{"formula": "ordered Sn₀.₅Si₀.₅S₂", "sg": "I4̄, No. 82", "xc": "DFT-PBEsol", "remark": "without LO-TO splitting", "top zone-centre optical mode [cm⁻¹]": 524}